a-InGaZnO4 (low density, 5.24 g/cc), In atom (with a share of the trapped electrons; neighbours O at 2.15, 2.18, 2.31 and 2.35 Å; nearest metal Zn at 2.64 Å; 2.8 Å from the defect) at interstitial H (charge -1; as a hydroxyl; nearest metals Ga at 2.5 Å, In at 2.8 Å, Zn at 3.1 Å, Ga at 3.2 Å and Zn at 5.4 Å) by r²SCAN (remark: such values missed their lab check, which had only other elements; a learned potential made the glass; it may ionize in a larger cell; metals trap two of the electrons, and in HSE06 such forms are almost never as stable as charge +1; includes a lasting rearrangement of the glass) -> quadrupole coupling C_Q of ¹¹⁵In 278 MHz, field-gradient asymmetry η 0.71
BCl3 adsorbate on non-crystalline SiO2 with an areal density of 4.1 Si-CH3 groups per nm², coverage 0.69 × 10¹⁴ cm⁻², molecular state by r2SCAN+rVV10 (remark: one small patch, and a learned potential made the glass; at best metastable, as a reacted form is lower in r2SCAN+rVV10) -> deformation energy of the surface 0.03 eV, deformation energy of the adsorbate 0.00 eV, interaction energy of the deformed adsorbate and surface -0.46 eV, nonlocal dispersion term of the adsorption energy -0.41 eV, zero-point energy change on adsorption 0.02 eV, highest harmonic wavenumber of the adsorbate 959 cm-1